{"formula": "RuCoGeSi", "sg": "P21", "case": "(100) surface, 9.3 Å film", "xc": "r2SCAN", "remark": "doubtful: it includes the strain energy of another functional's geometry", "specific surface energy [J/m^2]": 1.86}
{"formula": "(001) Na₃PS₄ surface", "sg": "I4̄3m, #217", "case": "17.3 Å thick layer", "xc": "PBEsol", "average distance from each atom to its closest neighbor [Å]": 2.343, "slab thickness between the outermost nuclei [Å]": 16.37, "minimum atomic pair distance r_min [Å]": 2.045}